Calculated properties

a free-standing (110) film of 4 cation layers cut from rutile (P42/mnm) TiO2, 2×1 cell, with 2 × (O replaced by NH) on each face per 38 Å² cell | PBEsol on r2SCAN+rVV10 geometries (remark: not checked against measurements; these methods wrongly put other TiO2 phases below rutile) | energy relative to the bulk rutile (P42/mnm) phase and free NH3 and H2O at 0 K 398.0 meV per cation